{"compound": "Sr3Ni8B8", "space_group": "C2/m", "method": "r2SCAN", "formation energy [eV per atom]": -0.30}
{"compound": "orthorhombic gallium phosphate", "space_group": "Cmcm, orthorhombic", "method": "r2SCAN", "shear modulus [GPa]": 65, "Young's modulus [GPa]": 152}
{"compound": "tetragonal LiCaB3As", "space_group": "I4/mmm, tetragonal", "method": "HSE06", "theoretical band gap [eV]": 0.00}
{"compound": "monoclinic NiHfTe4", "space_group": "P2/m, monoclinic", "method": "r²SCAN+rVV10", "density ρ [g/cc]": 7.91, "energy relative to competing phases [meV atom⁻¹]": 191, "E_coh per atom [eV per atom]": 4.02, "total density of states (TDOS) at E_F [per eV per atom]": 0.49}
{"compound": "triclinic Ni2NbO5", "space_group": "P-1, triclinic", "method": "r²SCAN+U", "formation energy [eV per atom]": -1.91}
{"compound": "tetragonal Ca7LaCo8N8", "space_group": "P-4m2, tetragonal", "system": "double counting: fixed, bands: r2scan, kelvin: 300", "method": "r²SCAN+DMFT at 300 K with a fixed double counting", "magnetic-ion character at the poorer band edge in DMFT, set to 0 if gapless or if a wide band determines the gap [%]": 0.00}
{"compound": "Ti6Ge", "space_group": "P-6m2", "method": "r2SCAN", "formation energy [eV per atom]": -0.23}
{"compound": "monoclinic Cs3Mn3GaAsF9", "space_group": "P2, monoclinic", "method": "HSE06", "HSE06-calculated average altermagnetic (AM) splitting of opposite-spin bands [eV]": 0.083}
{"compound": "orthorhombic NiHfSe4", "space_group": "Pnma, orthorhombic", "method": "r²SCAN+rVV10", "density ρ [g/cc]": 6.94, "energy relative to competing phases [meV atom⁻¹]": 151, "E_coh per atom [eV per atom]": 4.53, "total density of states (TDOS) at E_F [per eV per atom]": 0.23}
{"compound": "monoclinic Li2RuNbO6", "space_group": "Pc, monoclinic", "system": "(100)-oriented surface", "method": "r2SCAN", "remark": "may be polar", "surface energy γ [J/m^2]": 0.91}
{"compound": "AlSnTaO6", "space_group": "Pbcn", "method": "r²SCAN+rVV10", "V/N [A^3/atom]": 10.6}
{"compound": "Co3B2", "space_group": "P4/mbm", "method": "r2SCAN", "net magnetization [μB per atom]": 0.80}
{"compound": "trigonal potassium hexafluorotitanate", "space_group": "P-3m1, trigonal", "method": "r²SCAN+U", "net magnetization [μB per atom]": 0.00}
{"compound": "rhombohedral LaBiO2", "space_group": "R-3m, rhombohedral", "method": "r²SCAN+rVV10", "formation energy [eV per atom]": -2.51}
{"compound": "monoclinic BaIr2S4", "space_group": "P2_1/m, monoclinic", "system": "non-spin-polarized", "method": "r2SCAN", "formation energy [eV per atom]": -0.99}
{"compound": "CoGa4Al", "space_group": "I4/mcm", "system": "(110) surface, no spin", "method": "r2SCAN", "surface energy γ [J/m^2]": 0.96}
{"compound": "rhombohedral Y2Co3Ru", "space_group": "R-3m, rhombohedral", "system": "(10-11)-oriented surface", "method": "r2SCAN", "E_vac − E_F [eV]": 2.76}
{"compound": "Sc2AlN3", "space_group": "Cmc21", "method": "r2SCAN", "V/N [A^3/atom]": 10.9}
{"compound": "rhombohedral Zr5Co5Bi3", "space_group": "R3m, rhombohedral", "system": "double counting: fixed, bands: pbesol, kelvin: 600", "method": "PBEsol+DMFT at 600 K with a fixed double counting", "magnetic-ion character at the poorer band edge in DMFT, set to 0 if gapless or if a wide band determines the gap [%]": 0.00}
{"compound": "monoclinic AuSiNS", "space_group": "Pc, monoclinic", "method": "r²SCAN+rVV10", "V/N [A^3/atom]": 15.7}
{"compound": "tetragonal CuBeO2", "space_group": "P4_2/mmc, tetragonal", "method": "HSE06", "HSE06-calculated average altermagnetic (AM) splitting of opposite-spin bands [eV]": 0.254}
{"compound": "cubic zirconia", "space_group": "Pa-3, cubic", "system": "(111)-oriented surface", "method": "r2SCAN", "surface energy γ [J/m^2]": 0.87, "measured": "ZrO2 (monoclinic, P21/c): mean surface energy 3.4 J/m² (surface enthalpy, anhydrous surface, averaged over facets, calorimetry on nanoparticles)"}
{"compound": "hexagonal TiNbMn4", "space_group": "P6_3mc, hexagonal", "method": "r2SCAN", "theoretical band gap [eV]": 0.00}
{"compound": "orthorhombic Ni4Si3", "space_group": "Pnma, orthorhombic", "method": "r2SCAN", "V/N [A^3/atom]": 11.4}
{"compound": "MgSbTe", "space_group": "P-3m1", "method": "r²SCAN+rVV10", "formation energy [eV per atom]": -0.55}
{"compound": "CaAs2Se4", "space_group": "P21/c", "method": "r2SCAN", "V/N [A^3/atom]": 27.9}
{"compound": "triclinic Ba3CS", "space_group": "P-1, triclinic", "method": "r2SCAN", "V/N [A^3/atom]": 40.3}
{"compound": "monoclinic CaInO(AsO4)", "space_group": "P2_1/c, monoclinic", "method": "r²SCAN+U+rVV10", "density ρ [g/cc]": 5.07}
{"compound": "orthorhombic PbTcO3", "space_group": "Imma, orthorhombic", "method": "HSE06", "V/N [A^3/atom]": 12.5}
{"compound": "ilmenite-type manganese metagermanate", "method": "r²SCAN+U", "shear modulus [GPa]": 70, "Young's modulus [GPa]": 186}
{"compound": "monoclinic Ru3AlSb4", "space_group": "Pm, monoclinic", "method": "r²SCAN+rVV10", "density ρ [g/cc]": 8.79, "energy relative to competing phases [meV atom⁻¹]": 308, "E_coh per atom [eV per atom]": 4.46, "total density of states (TDOS) at E_F [per eV per atom]": 0.47}
{"compound": "orthorhombic Zr3SnGe3", "space_group": "Immm, orthorhombic", "system": "non-spin-polarized", "method": "r2SCAN", "density ρ [g/cc]": 6.97, "E_coh per atom [eV per atom]": 5.13, "total density of states (TDOS) at E_F [per eV per atom]": 0.363}